DFT results

Compound & System & Functional & In–ligand Wiberg bond order (ring N donor) & Wiberg bond order between In and coordinated water \\
\hline
aqueous [In(C3H4N2)3(H2O)3]³⁺ & octahedral, singlet, ligand bound by 3 ring N, protonated at ring N ×3; ligand, in any protonation state: imidazole & ωB97M-V/SMD//B3LYP-D4 with no outer waters & 0.42 & 0.28 \\